First-principles data

According to DFT-r2SCAN, a random alloy of Mg2.25Sn0.75N2 (space group Ia-3) (remark: The cell didn't keep the structure that is given, since its atoms moved up to 1.9 Å from their sites and it was strained by 6%, so its values are those of a distorted form) has a volume of 14 Å³ per atom.